First-principles data

compound & space group & system & method & remark & result \\
\hline
reaction 2 Rh(acac)(CO)2(g) + 5 Al(CH3)3(g) → Rh2Al5(s) + 2 CH3CCC(CH3)O(g) + 13/2 C2H2(g) + 6 CO(g) + 17 H2(g) & - & acac: acetylacetonate & ωB97M(2) with measured sublimation enthalpies and rev-vdW-DF2's formation energy of the solid & the same calculation in ωB97M-V missed its lab check & Δ$_r$H(298 K) 22.00 eV \\
gaseous MoMeCl & - & name: chloro(methyl)molybdenum & binary-encounter-Bethe (BEB) theory on Hartree-Fock orbitals with an ωB97M-V threshold & not checked against measurements; Hartree-Fock's electronic state may differ from DFT's & total electron-impact ionization cross section at 70 eV 11.6 Å²; total electron-impact ionization cross section at 100 eV 11.2 Å²; total electron-impact ionization cross section at 200 eV 8.75 Å²; total electron-impact ionization cross section at 500 eV 5.08 Å²; total electron-impact ionization cross section at 1000 eV 3.07 Å² \\
low-cristobalite SiO$_2$(101) (single-silanol coverage: 4.9 nm⁻²) & - & band of the O-H stretch of weakly hydrogen-bonded OH bonded to Si (one mode per cell) at the reacting site after the step O-H* + GaMe3 → O-GaMe2* + CH4, supercell cross-section 1.6 nm² & rev-vdW-DF2 & not checked against measurements; the product may have lower forms & IR intensity per cell from the dynamic dipole normal to the surface 8.9 km/mol \\
Si(100)-(2×1) surface with every surface dimer terminated by one H per atom & - & etch step (*Ge)2(*SiH)SiH + HCl(g) → (*Ge)2SiHCl + *SiH2 (HCl breaking the Si-Si dimer bond; Ge in place of two of the site's Si neighbours), 1.18 nm^2 surface supercell & rev-vdW-DF2//r²SCAN+rVV10 & r2SCAN+rVV10 missed its lab check on barriers & activation barrier relative to the adsorbed state 1.20 eV; saddle-point energy relative to the separated reactants 1.06 eV; reverse barrier 1.98 eV; maximum energy climb along the reaction path, from any state to a later one 1.20 eV \\
pristine ruthenium (0001) substrate & - & F atom (bonded to C; one of 3 alike) of intact adsorbed CF3, adsorbate coverage of 0.99 per nm² & PBEsol ΔSCF on r²SCAN+rVV10 geometries & its lab check passed, but had no case like this & F 1s XPS peak position on a Fermi-referenced binding-energy scale calibrated with one measured line 685.82 eV \\
wurtzite AlN with Sc on 50% of the cation sites, with the dopants confined to every second basal plane & - & stress-free, Al24Sc24N48 cell & r²SCAN+rVV10 & - & open-circuit longitudinal sound velocity along the c axis 8.37 km/s \\
Cu monomer on Mo(110) with a quarter of the first-layer atoms replaced by Ti & - & - & PBEsol & not checked against measurements; the added element's arrangement is assumed & lowest hopping diffusion barrier 0.428 eV \\
D022 Al3V & I4/mmm & r2SCAN structure & HSE06 + Boltzmann transport with a constant relaxation time & the same calculation in r2SCAN missed its lab check on Hall coefficients for a constant mean free path; its Fermi surface is small, so slight doping could change this greatly; the mean Hall coefficient's sign depends on the scattering that is assumed & ordinary Hall coefficient R$_0$ at 295 K in a weak field parallel to a (negative for electron-like carriers) -281 ×10⁻¹⁰ m³/C; ordinary weak-field Hall coefficient at 295 K with the field along the c axis (negative for electron-like carriers) -149 ×10⁻¹⁰ m³/C; ordinary ⟨R$_H$⟩ (295 K, B → 0, orientation average) -237 ×10⁻¹⁰ m³/C \\
surface reaction C$_2$H$_4$_ads → CH$_2$CH_ads + H_ads on single-crystal Ir(211) & - & - & rev-vdW-DF2 & not checked against measurements & Δ$_r$E for separately adsorbed species -0.37 eV \\
LuRu & Pm-3m & - & PBEsol & not checked against measurements & square of the Drude plasma energy, (ħω_p)² 52.6 eV² \\
AlSb & F-43m & O on Sb's site, charge -1, O relaxed off the site, no free-carrier scattering, 1e20 defects/cm³ & HSE06 (partly with r²SCAN force constants) + T-matrix and Boltzmann transport & the same calculation in r2SCAN missed its lab check on dopants that give free carriers & average phonon-defect scattering rate at 0.5 THz due to the mass difference only 0.044 ns⁻¹; average phonon-defect scattering rate at 1 THz due to the mass difference only 0.70 ns⁻¹; average phonon-defect scattering rate at 1.5 THz due to the mass difference only 4.0 ns⁻¹; average phonon-defect scattering rate at 2 THz due to the mass difference only 16 ns⁻¹; average phonon-defect scattering rate at 3 THz due to the mass difference only 72 ns⁻¹ \\
NH$_3$* + O* -> NH$_2$* + OH* on W (110) & - & - & r²SCAN+rVV10//rev-vdW-DF2 & the same calculation in rev-vdW-DF2 missed its lab check; a lower minimum lies just before the saddle & activation energy relative to the separately adsorbed reactants 1.01 eV \\
YOsB4 & Pbam & r2SCAN structure, axes c < a < b & LAK & - & Sharvin conductance per unit area through the (111) plane 0.237 ×10¹⁵ S/m² \\
amorphous Al$_2$O$_3$ with 7.2 OH/nm² & - & reaction O-[C4H12NSi]* + Ru(EtCp)2 → O-Ru(EtCp)* + [C4H12NSi]EtCp (Ru(EtCp)2 = bis(ethylcyclopentadienyl)ruthenium) at a full inhibitor layer of bis(dimethylamino)dimethylsilane (bound by SiMe2(NMe2)2 + H* → SiC4H12N* + C2H7N; 1.8 per nm²), simulation cell cross-section 1.11 nm² & rev-vdW-DF2//r²SCAN+rVV10 & not checked against measurements; from a constrained structure, not a true saddle; one patch of a glass that a learned potential made; the slab has a lower form & ΔE‡ relative to the separated reactants 5.36 eV; activation energy from the adsorbed state 6.02 eV \\
rutile TiO2 with 1 Ba for Ti and 1 O vacancy in 16 formula units & - & lowest arrangement found, stress-free, space group P1, the ideal rutile cell's axes a ≤ b & PBEsol on r²SCAN+rVV10 geometries & not checked against measurements; the rutile cell is partly reconstructed; the rutile cell can't hold a distortion that may lower it & average a-axis dynamical effective charge of titanium 5.37 e; avg. Ti Born effective charge (BEC, bb component) 5.60 e; average Born effective charge of Ti along the c axis 6.46 e; average a-axis dynamical effective charge of barium 2.94 e; avg. Ba Born effective charge (BEC, bb component) 2.88 e; average Born effective charge of Ba along the c axis 3.26 e \\
LiPd & P-6m2 & r2SCAN structure & r²SCAN + SOC & - & ρλ along the a axis at constant λ 8.99 ×10⁻¹⁶ Ω m²; resistivity–mean free path product for transport along c, constant-λ approximation 35.0 ×10⁻¹⁶ Ω m²; ρ×λ figure of merit (constant mean free path, from the isotropic average of the conductivity tensor) 12.0 ×10⁻¹⁶ Ω m² \\
NiAl & Pm-3m & in tension along [111], other stresses relaxed & r2SCAN & - & transverse strain along [1-10] at 1% tensile strain -0.2 %; transverse strain along [1-10] at 2.5% tensile strain -0.5 %; transverse strain along [1-10] at 5% tensile strain -1.0 %; transverse strain along [1-10] at 7.5% tensile strain -1.4 %; transverse strain along [1-10] at 10% tensile strain -1.9 %; transverse strain along [1-10] at 12.5% tensile strain -2.4 % \\
amorphous SiOCN with 11% H (modelled as Si40O40N18C10H14) & - & reaction Si-O + NH3 → Si-NH2 + H-O of one molecule with one Si-O bond, at one 1.62 Å bond picked as typical, with the attacked Si bonded to 3 O and 1 N, and the leaving O to 2 Si at an angle of 120° to the bond, at the transition state & r²SCAN+rVV10 & the glass is a bond-switching model; the attacked bond doesn't fully break & Bader charge on the attacked Si atom 3.20 e; leaving O Bader charge -1.56 e; net Bader charge on the reacting molecule's N -1.61 e; partial charge (Bader) on the transferred H 0.66 e \\
Si-O scission by OH⁻(aq) in Si(OH)$_3$-OSn(OH)$_3$ (Sn silicate cluster) & - & 3 additional explicit H₂O, etchant at 1 mol L⁻¹, alternative pathway (associative) rather than the lowest found & ωB97M-V/C-PCM//B3LYP-D4 & this method missed its lab check; the metal has fewer neighbors than in many solids, so may react far more easily than its film; the metal may hold too few waters; forms with a further bridge, which can be much lower, were left out & Gibbs free energy barrier at 25 °C (largest rise from the reactants or any preceding minimum) 109.9 kJ mol⁻¹ \\
amorphous gallium zinc oxide with an atomic Ga:Zn ratio of 1:5 & - & Zn atom (neighbours O at 1.93, 1.97 and 2.01 Å; nearest metal Zn at 2.93 Å; 1.97 Å from the defect) at an O vacancy (charge +1; the missing O was bonded to 2 Ga and 1 Zn; nearest metals Ga at 1.6 Å, Zn at 2.0 Å, Ga at 2.9 Å, Zn at 3.0 Å and Ga at 3.4 Å) & LAK on r²SCAN geometries & not checked against measurements; a learned potential made the glass; the isotropic part lacks core polarization; this form is never the stable one in HSE06 & a$_{iso}$(⁶⁷Zn) 37.8 MHz; ⁶⁷Zn hyperfine coupling A$_{xx}$ (smallest-magnitude principal value) 30.9 MHz; ⁶⁷Zn hyperfine principal value (intermediate in magnitude) 32.4 MHz; ⁶⁷Zn hyperfine tensor eigenvalue of greatest magnitude 50.2 MHz \\
lanthanum(III) oxide & P-3m1 & A-type structure, in tension along [0001], other stresses relaxed & HSE06 on r²SCAN geometries & the same calculation in r2SCAN missed its lab check & ideal strength in tension, estimated at the strain where the r2SCAN stress peaks 10.5 GPa \\
ScCd7 & Cmcm & r2SCAN structure, axes a < c < b & LAK + Boltzmann transport with a constant mean free path & not checked against measurements & three-axis-averaged transverse orbital Δρ/ρ(0) at Bℓ = 100 T nm (ℓ the mean free path) 4.2 %; three-axis-averaged transverse orbital Δρ/ρ(0) at Bℓ = 1000 T nm (ℓ the mean free path) 82 %; three-axis-averaged longitudinal orbital magnetoresistance at Bλ = 100 T·nm 2.2 %; three-axis-averaged longitudinal orbital magnetoresistance at Bλ = 1000 T·nm 33 % \\
gallium(III) nitride & - & point defect Gd$_\text{Ga}$ & HSE06 & - & only stable charge state 0.00 e \\
a-In–Ga–Zn–O with cation ratio In:Ga:Zn = 5:1:6 & - & Ga atom (bonded to 4 O; 3.65 Å from the defect) at an O vacancy (charge +2; the missing O was bonded to 2 In and 1 Zn; nearest metals Zn at 2.1 Å, In at 2.4 Å, In at 2.4 Å, Zn at 3.0 Å and In at 3.3 Å) & LAK on r²SCAN geometries & such values missed their lab check; a learned potential made the glass; includes a lasting rearrangement of the glass & C_Q (e²qQ/h) of ⁷¹Ga -17.9 MHz \\
the product complex of the gas-phase protolysis Mo(CH2CHCH2)Cp(CO)2 + CH3OH → Mo(CH2CHCH2)(CH3O)(CO)2 + CpH & - & singlet & ωB97X-D3(BJ) & - & separation of the hydrogen and carbon atoms between which the reaction forms a bond 1.10 Å; Mayer bond index of the H-C bond that the reaction creates 0.92 \\
NbRuB & Pmma & r2SCAN-optimized geometry with lattice parameters b < c < a & LAK + Boltzmann transport with a constant mean free path & the same calculation in r2SCAN missed its lab check; so anisotropic that a polycrystal's value can lie far from the mean & apparent carrier conc. n$_{Hall}$ at 295 K (from magnitude of avg. R$_H$) 1.25 ×10²² cm⁻³; ratio of Hall mobility to mean free path (in nm) at 295 K 3.30 cm² V⁻¹ s⁻¹ \\
V_Al at the Al/Cu-terminated C2/m CuAl(001) surface & - & ideal cleavage, energetically preferred termination, indexed in the cell with β = 125° & r2SCAN & not checked against measurements; its lowest form is Cu vacancy plus Cu on Al's site; a lower path may exist & ν$_{imag}$ at the saddle point (magnitude), across [0-10] 1.7 THz \\
bare TiSi$_2$(001) in the C54 phase & - & HfCl4 adsorbed on a full inhibitor layer of butanal (bound by butanal → C4H7O* + H*; 3.8 per nm²), simulation cell cross-section 1.57 nm² & transition-state theory on r²SCAN+rVV10 & not checked against measurements; the inhibitors move aside, over an unknown barrier; the slab has a lower form; with estimated vibrations & activation energy for molecular desorption from the Arrhenius equation at 250 °C 1.46 eV; log10(ν$_{des}$ / s⁻¹) for desorption of the intact molecule at 250 °C 17.6; log10 of the first-order rate constant for molecular desorption in s⁻¹ at 150 °C 0.3; log10 of the first-order rate constant for molecular desorption in s⁻¹ at 250 °C 3.6; log10 of the first-order rate constant for molecular desorption in s⁻¹ at 350 °C 5.8 \\
TiNi$_2$Cu & Pmmn & r2SCAN-relaxed structure, a < c < b & PBEsol & - & Sharvin conductance per unit area through the (001) plane 0.440 ×10¹⁵ S/m²; Sharvin conductance per unit area through the (100) plane 0.789 ×10¹⁵ S/m²; Sharvin conductance per unit area through the (010) plane 0.746 ×10¹⁵ S/m²; Sharvin conductance per unit area through the (110) plane 0.720 ×10¹⁵ S/m²; Sharvin conductance per unit area through the (101) plane 0.637 ×10¹⁵ S/m²; Sharvin conductance per unit area through the (011) plane 0.564 ×10¹⁵ S/m² \\
metallic rhodium & Fm-3m & random distribution of interstitial hydrogen, defect-to-lattice-site ratio 5.8:100 & PBEsol & - & rms displacement u$_{rms}$ of atoms from their lattice sites 0.03 Å; largest principal strain against the perfect crystal at equal volume (in any cell, uncertain by up to 2 points) 0.1 %; average interstitial–Rh coordination number 6 \\
gas-phase dissociative electron attachment e⁻ + MoO2Cl(OtBu) → MoOCl(OtBu) + O⁻ & - & - & ωB97M-V//ωB97X-D3(BJ) & not checked against measurements & thermodynamic energy threshold E$_{thr}$ at 0 K 4.60 eV \\
single Cu adatom on a pseudomorphic Ni bilayer on Cu(100) & - & - & transition-state theory on PBEsol & not checked against measurements; the added element's arrangement is assumed; the prefactor is assumed, and may be tenfold off & rate per path of the adatom exchange mechanism with a surface-layer atom at 25 °C 1.5e-05 s⁻¹; rate per path of the adatom exchange mechanism with a surface-layer atom at 100 °C 0.046 s⁻¹; rate per path of the adatom exchange mechanism with a surface-layer atom at 250 °C 450 s⁻¹; rate per path of the adatom exchange mechanism with a surface-layer atom at 400 °C 72000 s⁻¹ \\